Simulation summary

Q: What does TPSS give for CaCdF4 (P4/mmm, No. 123) (remark: doubtful: it includes the strain energy of another functional's geometry)?
A: The ΔH_mix relative to CaF2 (Fm-3m) and CdF2 (Fm-3m) is 1.429 meV/atom.